Computed values

* melt-quenched amorphous InGaZnO4 (quench rate 270 K/ps), O atom (bonded to 1 In and 3 Zn at 1.93 to 2.16 Å), defect-free, quenched sample 1: LAK on r2SCAN geometries (remark: such values missed their lab check; a learned potential made the glass) quadrupole coupling C_Q of ¹⁷O -0.98 MHz